Relaxed structures from a DFT study of N on Ge's site next to N on Ge's site in Ge (Fd-3m)

They can include metastable forms and reference structures, such as a clean host or a free molecule. Learned potentials proposed many of the starting structures, and made any amorphous part.

A periodic cell (Ge254N2), relaxed in HSE06:
256
Lattice="-11.372 11.372 11.372 11.372 -11.372 11.372 11.372 11.372 -11.372" pbc="T T T"
Ge 12.79 9.951 -9.951
Ge 9.946 12.791 -9.948
Ge 12.789 7.106 -7.106
Ge 9.942 9.951 -7.109
Ge 8.514 5.692 -5.692
Ge 14.216 5.683 -5.683
Ge 11.366 8.526 -5.683
Ge 8.475 11.376 -5.739
Ge 7.121 4.259 -4.258
Ge 12.8 4.256 -4.256
Ge 9.944 7.097 -4.263
Ge 7.054 9.947 -4.318
Ge 12.787 9.954 -4.266
Ge 9.917 12.797 -4.292
Ge 7.101 15.631 -4.279
Ge 14.273 2.855 -2.854
Ge 5.69 5.688 -2.854
Ge 8.5 8.526 -2.876
Ge 5.684 11.372 -2.85
Ge 11.35 11.376 -2.861
Ge 2.846 2.845 -2.845
Ge 8.55 2.83 -2.83
Ge 11.376 5.669 -2.837
Ge 2.844 8.532 -2.846
Ge 14.205 8.533 -2.839
Ge 18.517 1.454 -1.454
Ge 15.668 4.304 -1.454
Ge 1.422 1.422 -1.421
Ge 7.112 1.417 -1.417
Ge 10.034 4.175 -1.405
Ge 4.269 4.268 -1.424
Ge 1.429 7.112 -1.418
Ge 7.135 7.075 -1.424
Ge 12.79 7.104 -1.419
Ge 4.273 9.943 -1.422
Ge 9.931 9.947 -1.443
Ge 7.109 12.796 -1.427
Ge 4.266 15.64 -1.427
Ge 13.163 1.297 -1.296
N 14.56 0.346 -0.346
Ge 17.068 2.854 -0.059
Ge 2.845 0 0
Ge 8.533 -0.003 0.003
Ge 19.894 0.007 -0.007
Ge 11.519 2.715 0.01
Ge 0.003 2.839 0.009
Ge 5.693 2.842 0
Ge 8.581 5.633 -0.004
Ge 2.848 5.685 0.003
Ge 14.221 5.68 -0.007
Ge -0.001 8.529 0.001
Ge 5.703 8.508 -0.004
Ge 11.362 8.529 -0.007
Ge 2.842 11.372 -0.003
Ge 8.527 11.369 -0.006
Ge 5.687 14.217 -0.004
Ge 2.839 17.057 -0.006
Ge 15.51 1.297 1.052
Ge 7.113 -1.428 1.428
Ge 18.473 -1.418 1.418
Ge 10.078 1.274 1.412
Ge 4.264 1.431 1.429
Ge 7.16 4.212 1.425
Ge 1.424 4.266 1.427
Ge 12.796 4.259 1.418
Ge 18.469 4.255 1.413
Ge -1.424 7.106 1.425
Ge 4.285 7.09 1.426
Ge 9.951 7.1 1.421
Ge 15.633 7.104 1.424
Ge 7.108 9.945 1.418
Ge 12.793 9.948 1.421
Ge 1.421 9.951 1.424
Ge 4.264 12.794 1.42
Ge 1.415 15.638 1.418
N 12.448 -1.766 1.765
Ge 13.844 -2.717 2.717
Ge 11.497 -0.37 2.717
Ge 16.928 -0.009 2.695
Ge 14.204 2.714 2.695
Ge 2.841 -2.843 2.843
Ge 19.895 -2.839 2.839
Ge 5.689 0.002 2.84
Ge 8.618 2.758 2.826
Ge 19.883 2.837 2.838
Ge -0.004 5.683 2.849
Ge 5.718 5.658 2.846
Ge 11.375 5.681 2.839
Ge 17.051 5.669 2.838
Ge -2.847 8.526 2.849
Ge 2.849 8.52 2.844
Ge 8.525 8.523 2.846
Ge -0.01 11.379 2.843
Ge 5.681 11.363 2.839
Ge 2.833 14.211 2.839
Ge 8.525 14.202 2.834
Ge -0.007 17.055 2.846
Ge 5.672 17.055 2.834
Ge 8.489 -2.875 2.875
Ge -0.001 0.007 2.852
Ge 2.846 2.861 2.864
Ge 15.488 -1.412 4.136
Ge 12.802 1.273 4.136
Ge 18.389 1.405 4.18
Ge 15.619 4.175 4.18
Ge 7.072 -4.283 4.283
Ge 12.734 -4.276 4.276
Ge 18.457 -4.252 4.252
Ge 9.938 -1.48 4.276
Ge 4.26 -1.413 4.26
Ge 1.417 1.443 4.283
Ge 7.123 1.416 4.258
Ge 9.962 4.243 4.252
Ge -1.433 4.263 4.27
Ge 4.267 4.293 4.297
Ge -4.267 7.097 4.27
Ge 1.421 7.109 4.272
Ge 7.105 7.102 4.275
Ge 12.793 7.1 4.263
Ge 4.261 9.948 4.268
Ge 9.948 9.947 4.266
Ge -1.421 9.951 4.272
Ge -4.237 12.797 4.297
Ge 1.418 12.791 4.268
Ge 7.11 12.785 4.251
Ge -1.428 15.635 4.275
Ge 4.255 15.64 4.251
Ge 16.972 -2.826 5.596
Ge 11.388 2.758 5.596
Ge 14.218 5.632 5.633
Ge 8.525 -5.689 5.69
Ge 14.206 -5.677 5.677
Ge 11.339 -2.875 5.725
Ge 5.672 -2.834 5.689
Ge 2.839 0.006 5.688
Ge 8.537 -0.008 5.677
Ge 14.211 -0.003 5.681
Ge 5.696 2.849 5.685
Ge 17.045 2.831 5.664
Ge -0.004 2.876 5.714
Ge -2.838 5.692 5.7
Ge 2.846 5.739 5.74
Ge 8.534 5.672 5.68
Ge -5.654 8.526 5.714
Ge 0.003 8.533 5.691
Ge 5.679 8.534 5.703
Ge 11.368 8.523 5.689
Ge -2.791 11.376 5.74
Ge 2.849 11.379 5.692
Ge 8.525 11.374 5.689
Ge -5.681 14.226 5.685
Ge 0.004 14.209 5.703
Ge 5.703 14.233 5.651
Ge 7.11 -7.104 7.104
Ge 12.791 -7.104 7.104
Ge 4.255 -4.251 7.104
Ge 9.932 -4.283 7.142
Ge 15.63 -4.258 7.091
Ge 7.11 -1.423 7.104
Ge 12.786 -1.428 7.101
Ge 4.266 1.427 7.105
Ge 9.956 1.416 7.091
Ge 15.631 1.418 7.102
Ge 12.789 4.212 7.054
Ge 7.101 4.279 7.114
Ge -1.41 7.12 7.129
Ge 9.939 7.102 7.109
Ge 15.639 7.075 7.08
Ge 12.796 9.945 7.106
Ge 1.424 9.954 7.113
Ge 7.098 9.959 7.116
Ge -7.103 12.796 7.105
Ge 4.296 12.826 7.069
Ge 1.417 4.318 7.16
Ge 4.247 7.192 7.197
Ge -4.212 9.947 7.16
Ge -1.338 12.777 7.197
Ge 8.563 -8.511 8.511
Ge 5.703 -5.651 8.511
Ge 11.38 -5.689 8.543
Ge 8.525 -2.834 8.543
Ge 5.687 0.004 8.527
Ge 11.374 0.002 8.526
Ge 8.53 2.848 8.518
Ge 14.214 2.842 8.522
Ge -2.842 2.854 8.524
Ge 2.842 2.851 8.53
Ge -5.676 5.688 8.524
Ge 5.672 5.708 8.542
Ge 11.368 5.658 8.496
Ge 8.511 8.534 8.535
Ge 14.218 8.508 8.511
Ge -5.679 11.372 8.53
Ge 5.696 11.43 8.518
Ge 11.375 11.363 8.533
Ge 0.016 5.776 8.614
Ge -2.754 8.546 8.614
Ge 2.833 8.677 8.658
Ge 0.147 11.363 8.658
Ge 1.413 1.422 9.941
Ge 7.11 1.427 9.948
Ge 9.917 4.293 9.948
Ge 12.789 7.089 9.929
Ge -7.108 9.943 9.941
Ge 9.963 -7.104 9.959
Ge 7.11 -4.251 9.959
Ge 4.264 -1.42 9.951
Ge 9.954 -1.413 9.954
Ge 12.785 1.431 9.95
Ge -1.416 4.281 9.956
Ge 4.259 4.27 9.955
Ge -4.248 7.114 9.956
Ge 7.017 7.192 9.967
Ge 9.946 9.948 9.953
Ge 1.43 7.236 10.098
Ge -1.294 9.96 10.099
Ge 4.138 10.321 10.076
Ge 8.525 -5.689 11.371
Ge 5.681 -2.839 11.381
Ge 2.842 0.003 11.372
Ge 8.527 0.006 11.375
Ge 0.002 2.846 11.37
Ge 5.684 2.851 11.372
Ge 11.35 2.861 11.368
Ge -2.835 5.696 11.38
Ge 2.839 5.691 11.375
Ge 8.474 5.739 11.368
Ge -5.683 8.532 11.37
Ge 11.371 8.52 11.365
Ge 5.557 8.677 11.381
Ge 0.125 8.654 11.742
Ge 7.108 -1.418 12.799
Ge -1.418 1.418 12.785
Ge 4.273 1.422 12.801
Ge 9.932 1.443 12.797
Ge -4.262 4.268 12.795
Ge 1.414 4.271 12.8
Ge 7.054 4.318 12.797
Ge -7.112 7.112 12.785
Ge 9.942 7.109 12.793
Ge 4.116 7.236 12.784
Ge -1.433 7.097 12.852
Ge 2.849 -2.843 14.224
Ge -0.001 -0.001 14.215
Ge 5.703 0.004 14.236
Ge 2.844 2.846 14.212
Ge 8.5 2.876 14.218
Ge -0.033 5.647 14.247
Ge 5.6 5.776 14.198
Ge 1.429 1.418 15.632
Ge 4.258 4.281 15.63
Ge 4.285 -1.425 15.655
Ge -1.441 4.23 15.655
Ge 2.848 -0.003 17.06
Ge 0.008 2.83 17.061
Ge -1.409 1.413 18.477

A periodic cell (Ge254N2), relaxed in r2SCAN:
256
Lattice="-11.3521 11.3521 11.3521 11.3521 -11.3521 11.3521 11.3521 11.3521 -11.3521" pbc="T T T"
Ge 9.93 12.768 -9.929
Ge 12.768 7.094 -7.092
Ge 9.927 9.933 -7.095
Ge 8.501 5.682 -5.68
Ge 14.192 5.673 -5.671
Ge 11.348 8.511 -5.672
Ge 8.463 11.355 -5.726
Ge 9.929 7.085 -4.254
Ge 7.044 9.93 -4.308
Ge 9.902 12.774 -4.283
Ge 7.09 15.603 -4.269
Ge 12.779 4.248 -4.246
Ge 7.109 4.251 -4.25
Ge 8.488 8.511 -2.868
Ge 11.332 11.356 -2.854
Ge 2.842 2.84 -2.838
Ge 8.535 2.826 -2.824
Ge 14.247 2.848 -2.846
Ge 5.682 5.677 -2.847
Ge 11.358 5.66 -2.83
Ge 2.841 8.517 -2.84
Ge 14.182 8.517 -2.833
Ge 5.676 11.352 -2.843
Ge 1.42 1.419 -1.417
Ge 7.1 1.415 -1.414
Ge 18.485 1.451 -1.449
Ge 10.016 4.17 -1.402
Ge 4.263 4.26 -1.42
Ge 15.641 4.294 -1.449
Ge 1.428 7.099 -1.414
Ge 7.123 7.063 -1.42
Ge 12.77 7.092 -1.415
Ge 4.267 9.926 -1.418
Ge 9.916 9.929 -1.438
Ge 7.099 12.774 -1.422
Ge 4.26 15.612 -1.422
Ge 13.132 1.294 -1.293
N 14.53 0.339 -0.338
Ge 17.039 2.848 -0.055
Ge 2.841 0 0.002
Ge 8.52 -0.003 0.004
Ge 19.861 0.007 -0.005
Ge 11.496 2.713 0.012
Ge 0.004 2.834 0.01
Ge 5.684 2.837 0.002
Ge 8.566 5.624 -0.002
Ge 2.844 5.675 0.004
Ge 14.197 5.67 -0.005
Ge 0.001 8.514 0.002
Ge 5.694 8.494 -0.002
Ge 11.344 8.514 -0.006
Ge 8.513 11.349 -0.004
Ge 2.838 11.352 -0.001
Ge 5.678 14.192 -0.002
Ge 2.836 17.027 -0.004
Ge 15.485 1.294 1.06
Ge 1.417 -1.419 1.42
Ge 7.102 -1.426 1.427
Ge 18.443 -1.416 1.418
Ge 10.059 1.276 1.41
Ge 4.258 1.428 1.428
Ge 7.148 4.206 1.424
Ge 18.439 4.248 1.413
Ge 1.423 4.258 1.426
Ge 12.774 4.252 1.418
Ge -1.42 7.094 1.424
Ge 4.278 7.077 1.424
Ge 9.935 7.088 1.42
Ge 15.607 7.092 1.423
Ge 1.42 9.933 1.423
Ge 7.097 9.928 1.418
Ge 4.258 12.771 1.42
Ge 1.414 15.61 1.418
N 12.433 -1.758 1.76
Ge 13.831 -2.713 2.715
Ge 11.478 -0.36 2.715
Ge 16.904 -0.01 2.696
Ge 14.181 2.713 2.696
Ge 2.838 -2.838 2.839
Ge 19.863 -2.834 2.836
Ge 0 0.007 2.849
Ge 5.68 0.002 2.837
Ge 8.602 2.756 2.824
Ge 19.851 2.832 2.834
Ge 5.708 5.649 2.842
Ge -0.002 5.673 2.844
Ge 11.357 5.672 2.836
Ge 17.023 5.66 2.834
Ge -2.84 8.511 2.844
Ge 2.846 8.505 2.84
Ge 8.512 8.509 2.842
Ge 5.673 11.344 2.836
Ge -0.008 11.359 2.84
Ge 2.83 14.186 2.836
Ge 8.512 14.177 2.831
Ge -0.004 17.025 2.842
Ge 5.664 17.025 2.831
Ge 8.478 -2.869 2.871
Ge 2.842 2.856 2.86
Ge 15.466 -1.409 4.134
Ge 12.782 1.276 4.134
Ge 18.427 -4.245 4.246
Ge 18.36 1.404 4.176
Ge 9.946 4.236 4.246
Ge 15.594 4.17 4.176
Ge 7.099 12.763 4.245
Ge 4.249 15.612 4.245
Ge 7.062 -4.274 4.276
Ge 12.715 -4.267 4.268
Ge 9.924 -1.475 4.268
Ge 4.255 -1.411 4.255
Ge 1.416 1.439 4.276
Ge 7.112 1.414 4.252
Ge -1.429 4.256 4.264
Ge 4.261 4.284 4.29
Ge -4.258 7.085 4.264
Ge 1.42 7.096 4.265
Ge 7.094 7.09 4.269
Ge 12.772 7.088 4.257
Ge -1.417 9.933 4.265
Ge 4.255 9.931 4.262
Ge 9.932 9.93 4.26
Ge -4.229 12.774 4.29
Ge 1.417 12.768 4.262
Ge -1.423 15.608 4.269
Ge 16.947 -2.823 5.59
Ge 11.368 2.756 5.59
Ge 14.194 5.624 5.626
Ge 5.694 14.208 5.644
Ge 8.511 -5.679 5.681
Ge 14.183 -5.667 5.668
Ge 11.321 -2.869 5.714
Ge 5.664 -2.829 5.68
Ge 2.836 0.006 5.679
Ge 8.524 -0.008 5.668
Ge 14.188 -0.002 5.673
Ge 5.687 2.843 5.676
Ge 17.017 2.826 5.657
Ge -0.002 2.87 5.705
Ge -2.832 5.682 5.691
Ge 2.842 5.728 5.73
Ge 8.521 5.662 5.672
Ge -5.644 8.511 5.705
Ge 0.005 8.518 5.682
Ge 5.671 8.519 5.694
Ge 11.35 8.509 5.68
Ge -2.786 11.355 5.73
Ge 2.845 11.359 5.684
Ge 8.512 11.354 5.681
Ge -5.67 14.2 5.676
Ge 0.006 14.184 5.694
Ge 12.769 4.205 7.045
Ge 7.099 -7.092 7.093
Ge 12.77 -7.092 7.093
Ge 9.916 -4.274 7.13
Ge 15.605 -4.251 7.08
Ge 4.249 -4.244 7.094
Ge 1.414 -1.416 7.095
Ge 7.099 -1.421 7.093
Ge 12.765 -1.426 7.09
Ge 4.26 1.424 7.094
Ge 9.94 1.414 7.08
Ge 15.606 1.415 7.092
Ge 1.417 4.309 7.148
Ge 7.09 4.271 7.102
Ge -1.406 7.107 7.117
Ge 9.924 7.09 7.098
Ge 15.613 7.063 7.069
Ge -4.204 9.93 7.148
Ge 1.422 9.936 7.101
Ge 7.087 9.941 7.106
Ge -7.089 12.774 7.094
Ge 4.289 12.803 7.06
Ge 4.242 7.177 7.184
Ge -1.336 12.756 7.184
Ge 8.549 -8.497 8.498
Ge 11.361 -5.679 8.529
Ge 5.694 -5.642 8.498
Ge 8.512 -2.829 8.529
Ge 5.678 0.003 8.514
Ge 11.355 0.002 8.512
Ge -2.836 2.848 8.51
Ge 2.839 2.845 8.517
Ge 8.516 2.843 8.505
Ge 14.191 2.837 8.509
Ge 11.35 5.649 8.484
Ge -5.665 5.677 8.51
Ge 5.665 5.697 8.528
Ge 8.499 8.519 8.522
Ge 14.194 8.494 8.498
Ge 11.356 11.344 8.52
Ge -5.669 11.352 8.517
Ge 5.687 11.409 8.506
Ge 0.016 5.763 8.598
Ge -2.75 8.529 8.598
Ge 2.829 8.657 8.64
Ge 0.144 11.342 8.64
Ge 9.947 -7.092 9.943
Ge 7.099 -4.244 9.943
Ge 4.258 -1.418 9.935
Ge 9.938 -1.411 9.938
Ge 1.413 1.419 9.925
Ge 7.099 1.424 9.932
Ge 12.765 1.428 9.934
Ge -1.412 4.273 9.94
Ge 4.254 4.261 9.939
Ge 9.902 4.284 9.932
Ge -4.24 7.101 9.94
Ge 12.768 7.077 9.914
Ge 7.008 7.177 9.95
Ge -7.094 9.926 9.925
Ge 9.93 9.931 9.937
Ge 1.43 7.22 10.078
Ge -1.294 9.943 10.078
Ge 4.133 10.293 10.059
Ge 11.332 2.856 11.35
Ge 11.352 8.505 11.347
Ge 8.512 -5.679 11.352
Ge 5.673 -2.835 11.362
Ge 2.838 0.002 11.354
Ge 8.513 0.006 11.356
Ge 0.003 2.841 11.351
Ge 5.676 2.845 11.354
Ge -2.828 5.685 11.361
Ge 2.836 5.681 11.356
Ge 8.463 5.728 11.35
Ge -5.672 8.517 11.351
Ge 5.552 8.657 11.364
Ge 0.126 8.639 11.714
Ge 1.42 -1.421 12.772
Ge 7.097 -1.416 12.778
Ge -1.414 1.416 12.764
Ge 4.267 1.419 12.78
Ge 9.916 1.439 12.776
Ge -4.253 4.26 12.774
Ge 1.413 4.263 12.779
Ge 7.044 4.309 12.776
Ge -7.098 7.099 12.764
Ge -1.428 7.085 12.829
Ge 9.927 7.096 12.773
Ge 4.114 7.22 12.763
Ge 2.846 -2.838 14.201
Ge 0.001 -0.001 14.192
Ge 5.694 0.004 14.212
Ge 2.841 2.841 14.189
Ge 8.488 2.87 14.195
Ge -0.031 5.639 14.223
Ge 5.595 5.763 14.176
Ge 4.278 -1.423 15.628
Ge 1.428 1.416 15.607
Ge -1.436 4.223 15.628
Ge 4.253 4.273 15.604
Ge 2.844 -0.003 17.031
Ge 0.009 2.825 17.033
Ge 1.423 -1.424 18.447
Ge -1.405 1.41 18.446
